Calculated properties

When SiGe7 (space group P-43m) (+0.8% biaxial strain in the (111) plane) is calculated with PET-OMAD-S (machine-learned potential), the wavenumber of the lowest-lying optical phonon at the Brillouin zone centre (negative if imaginary) is 75.06 cm-1.

When ordered Sn0.25Ge0.5625Si0.1875 (space group P3m1) is calculated with PET-OMAD-S (machine-learned potential), the wavenumber of the lowest-lying optical phonon at the Brillouin zone centre (negative if imaginary) is 25.29 cm-1.

We ran PBE+D3(BJ) on ordered In0.5Ga0.5P0.5As0.5 (space group P3m1) and found that its wavenumber of the lowest-lying optical phonon at the Brillouin zone centre (negative if imaginary) is 50.11 cm-1.

When CuCd (space group Pm-3m) (under biaxial strain of +1.5% in the (001) plane) is calculated with PBEsol, the wavenumber of the lowest-lying optical phonon at the Brillouin zone centre (negative if imaginary) is 162.0 cm-1.

When Li2Ag4PtNi (space group R-3m) is calculated with PET-OMat-S (machine-learned potential), the wavenumber of the lowest-lying optical phonon at the Brillouin zone centre (negative if imaginary) is 55.03 cm-1.

When B2AsSb (space group P-4m2) (-1% biaxial strain in the (001) plane) is calculated with MACE-MPA-0+D3(BJ) (machine-learned potential), the wavenumber of the lowest-lying optical phonon at the Brillouin zone centre (negative if imaginary) is 129.3 cm-1.

We ran PBEsol on MgTiAgTl (space group F-43m) and found that its wavenumber of the lowest-lying optical phonon at the Brillouin zone centre (negative if imaginary) is 95.60 cm-1.

We ran rigid-ion Morse (force field) on SnGeO4 (space group Cmmm) (+3% biaxial strain in the (010) plane, other dimensions held) and found that its wavenumber of the lowest-lying optical phonon at the Brillouin zone centre (negative if imaginary) is 117.7 cm-1.

When β′-NbRu (at 6 GPa) is calculated with PBEsol, the wavenumber of the lowest-lying optical phonon at the Brillouin zone centre (negative if imaginary) is 148.7 cm-1.

We ran GFN1-xTB (tight binding) on CuPt-ordered GaP0.5As0.5 (uniaxial strain ε = +1.5% along [0001]) and found that its wavenumber of the lowest-lying optical phonon at the Brillouin zone centre (negative if imaginary) is 60.54 cm-1.

We ran MACE-MPA-0 (machine-learned potential) on Ti4In2CO (space group P-3m1) and found that its wavenumber of the lowest-lying optical phonon at the Brillouin zone centre (negative if imaginary) is 60.14 cm-1.

When ordered InP0.5As0.5 (space group P3m1) is calculated with GFN1-xTB (tight binding), the wavenumber of the lowest-lying optical phonon at the Brillouin zone centre (negative if imaginary) is 30.84 cm-1.

We ran vdW-DF-C09 on ScZnGe (space group P-62m) and found that its wavenumber of the lowest-lying optical phonon at the Brillouin zone centre (negative if imaginary) is 87.87 cm-1.

We ran vdW-DF on Pd3Al (space group Pm-3m) and found that its wavenumber of the lowest-lying optical phonon at the Brillouin zone centre (negative if imaginary) is 111.5 cm-1.

When YAu2Tl (space group Fm-3m) is calculated with PET-OMat-S (machine-learned potential), the wavenumber of the lowest-lying optical phonon at the Brillouin zone centre (negative if imaginary) is 56.92 cm-1.

We ran PBE on CuSnP2 (space group I-42d) and found that its wavenumber of the lowest-lying optical phonon at the Brillouin zone centre (negative if imaginary) is 86.69 cm-1.